gas-phase reaction Nb(NH2)3Cl2 + NH3 → Nb(NH2)4Cl + HCl | collision-limit rate theory on r2SCAN-D4//ωB97X-D3(BJ) (remark: the same calculation in ωB97M-V missed its lab check on rates; no saddle was found, and the real rate may be far lower; a second search found a slower path, over a saddle) | log10 k∞ at 100 °C (upper limit, k∞ in cm³ molecule⁻¹ s⁻¹) -19.8 | log10 k∞ at 200 °C (upper limit, k∞ in cm³ molecule⁻¹ s⁻¹) -17.6 | log10 k∞ at 300 °C (upper limit, k∞ in cm³ molecule⁻¹ s⁻¹) -16.2 | log10 k∞ at 400 °C (upper limit, k∞ in cm³ molecule⁻¹ s⁻¹) -15.2
amorphous In-Ga-Zn oxide (In:Ga:Zn = 2:3:1), O atom (bonded to 1 In, 1 Ga and 1 Zn; 3.60 Å from the defect) at an O vacancy holding one H (charge +1; as H on metal; the missing O was bonded to 1 In and 2 Ga; nearest metals Ga at 1.6 Å, In at 2.5 Å, Ga at 2.8 Å, Ga at 2.8 Å and In at 3.2 Å) | HSE06 on r2SCAN geometries (remark: such values missed their lab check; a learned potential made the glass; includes a lasting rearrangement of the glass; the sign means little, as η is near 1) | ¹⁷O quadrupolar coupling constant C_Q 4.91 MHz
nitrided 4H-SiC/SiO2 stack with (0001) and (000-1) interfaces, Si atom (bonded to 3 O at 1.60 to 1.62 Å and 1 N at 1.86 Å; 2.4 Å from the defect's centre; 2.6 Å into the amorphous SiO2 from the interface at the Si face (0001) of 4H-SiC) at interstitial H (charge +1; 1.4 Å into the amorphous SiO2 from the interface at the Si face (0001) of 4H-SiC) in a stack | HSE06 ΔSCF (remark: atoms' shifts narrowly missed their lab check; one small model of the interface; the frozen core made Si's shifts 12% too large in test molecules) | Si 2p chemical shift relative to the same atom in the absence of the defect 1.15 eV
conversion of surface-bound Ir(N,N′-dimethylacetamidinato)(CO)2 into Ir(CH3NC(CH3)NCH2)(CO)2* and an adsorbed H atom on a (111) iridium surface with a coadsorbed CO layer of 5.6 per nm², 1.61 nm² cell, Me-amd: N,N'-dimethylacetamidinate | r2SCAN+rVV10//rev-vdW-DF2 (remark: the same calculation in rev-vdW-DF2 missed its lab check on clean surfaces' barriers; any barrier to entering the layer is left out) | transition-state energy referenced to the vapour-phase reactant -2.43 eV
alpha-Al2O3 (space group R-3c), interstitial Rh, charge 0, spin 1/2, about C1 symmetry, nucleus: Rh with 5 O at 2.03 to 2.41 Å and 1 Al at 2.16 Å, part of the defect and with the most spin | DD-PBE0 on HSE06 geometries (remark: transition-metal guests' couplings missed their lab check; the orbital term is left out, and may be large) | A_iso(¹⁰³Rh) 114 MHz | anisotropic ¹⁰³Rh hyperfine constant b (A∥ = a + 2b) 25.4 MHz
(CH3)3CNH2* → CH3C(CH2)(CH3)NH2* + H* on Ru(0001) at a p-cymene precoverage of 0.6 nm⁻², 1.59 nm² cell, cymene: p-cymene | r2SCAN+rVV10//rev-vdW-DF2 (remark: the same calculation in rev-vdW-DF2 missed its lab check on clean surfaces' barriers) | reaction barrier measured from the adsorbed reactant 0.67 eV
h-BN (space group P6_3/mmc), substitutional magnesium on the boron site complexed with substitutional silicon on the boron site (MgB–SiB), 0 charge state, lattice parameters fixed at experimental values | r²SCAN | Bader effective charge of an individual B atom at a distance of 3.9 Å from the defect center 2.21 e | Bader effective charge of an individual B atom at a distance of 4.1 Å from the defect center 2.21 e
ordered Hf0.5Zr0.5O2 (space group Pc), substitutional carbon on the oxygen site complexed with substitutional carbon on the oxygen site (CO–CO), polar orthorhombic phase, Hf and Zr in alternate (001) planes, charge +1, spin 1/2, on the O site with 2 Hf and 2 Zr at a mean 2.19 Å and the O site with 2 Hf and 2 Zr at a mean 2.19 Å, about C1 symmetry, nucleus: Zr with 6 O at 1.97 to 2.43 Å and 2 C at 2.28 to 2.32 Å, 2.28 Å from the atom with the most spin | HSE06 (remark: hardly checked against measurements for such a metal; this charge is never the stable one; much of the isotropic part may be the PAW potential's error; the isotropic part is numerically unsure by about 3 MHz; the orbital term is left out, and may be large; the isotropic part lacks core polarization) | a_iso(⁹¹Zr) 27.3 MHz
low quartz (SiO2), substitutional tin on the silicon site complexed with a hydrogen interstitial (Sn_Si–H_i), most stable configuration of each charge state | HSE06 (remark: depends on the cell's size; not checked against measurements) | relaxation volume in charge state -1 with the Fermi level at the valence band maximum 47.1 Å^3 | relaxation volume at charge -1, Fermi level at the bottom of the conduction band 30.3 Å^3 | strain derivative of the defect formation energy, dE_f/dε, for biaxial tension in the (001) plane, q = -1, EF at the VBM -161 meV/% | lowest slope of formation energy vs. tensile strain among defect orientations, uniaxial stress along [100], charge -1, Fermi level at the valence band maximum -95 meV/% | max. dE_f/dε over orientations (uniaxial stress ∥ [100], tensile ε > 0, q = -1, EF = E_VBM) -45 meV/%
initially bare Rh(111), after adsorbing 5.4 O per nm², reaction O(g) → O(surface), 0.75 nm² cell | RPBE//r2SCAN+rVV10 (remark: r2SCAN+rVV10 missed its lab check; r2SCAN+rVV10's magnetism here may be an artefact) | cumulative average reaction energy up to this coverage, starting from zero -4.48 eV
wurtzite GaN (space group P63mc), As on N's site next to Mn on Ga's site, charge 0, spin 2, about C3v symmetry, nucleus: As with 3 Ga at 2.30 Å and 1 Mn at 2.31 Å, part of the defect, 2.31 Å from the atom with the most spin | r2SCAN on HSE06 geometries (remark: the isotropic part lacks core polarization; in a test radical the isotropic part was over 25% off the all-electron value) | isotropic hyperfine coupling to arsenic-75 -42.7 MHz | ⁷⁵As anisotropic hyperfine constant b (A∥ = a + 2b) -16.5 MHz
perovskite BaTiO3:Zn,La (1 Zn_Ti + 2 La_Ba per 8 f.u.), zero-stress geometry with Cm symmetry, lowest-energy atomic arrangement found, axes chosen so that apc ≤ bpc ≤ cpc | PBEsol (remark: the same calculation in PBEsol on the r2SCAN+rVV10 structure missed its lab check) | electronic dielectric constant along a 6.11 | ε∞ along b 5.88 | electronic (ion-clamped) permittivity along c 5.88
the reaction CH3CH(CH3)N* → CH3C(CH3)N* + H* on Ni/Si-terminated NiSi(010) (axes b < a < c) | rev-vdW-DF2 | C-H separation at the saddle point for the dissociating bond 1.61 Å | absolute value of the transition-state imaginary frequency, frozen slab 769 1/cm | Q_ads^TS (Bader, net) -1.49 e | ZPVE correction to the forward barrier height -0.20 eV
amorphous 2:1:1 indium-gallium-zinc oxide, O atom (neighbours Zn at 1.99 Å (which has 4 O), Zn at 2.02 Å (5 O), Zn at 2.06 Å (4 O), In at 2.22 Å (6 O)), sample 6, generated by quenching, no defect introduced, smeared by 1 eV, energy axis anchored to the peak position measured for ZnO | r2SCAN with a full core hole (remark: not checked against measurements; a learned potential made the glass) | O K-edge absorption intensity at the top of peak 1 of 3 (as a cross section) 1.50 Mb | cross section at the 2nd of 3 maxima in the O K-edge NEXAFS 0.70 Mb | peak absorption cross section σ_peak at the oxygen K edge (3rd peak out of 3) 0.46 Mb
a-In-Ga-O (cation ratio In:Ga = 1:5), In atom (bonded to 5 O at 2.06 to 2.33 Å), defect-free, melt-quenched sample 7 | HSE06 on r2SCAN geometries (remark: such values missed their lab check, which had only other elements; a learned potential made the glass) | ¹¹⁵In nuclear quadrupole coupling constant (C_Q) 213 MHz
a-In-Ga-O (cation ratio In:Ga = 2:1), O atom (bonded to 3 In; 2.64 Å from the defect) at an O vacancy (charge +2; the missing O was bonded to 2 In and 1 Ga; nearest metals Ga at 2.0 Å, In at 2.0 Å, In at 2.5 Å, In at 3.4 Å and In at 3.4 Å) | r²SCAN (remark: not checked against measurements; a learned potential made the glass; without the cell's charged background, about 0.2 eV higher per unit of positive charge; with the core hole its sign may differ) | initial-state chemical shift of the O 1s binding energy from its mean in the defect-free film -0.59 eV | defect-induced initial-state shift in the O 1s binding energy of the same atom 0.03 eV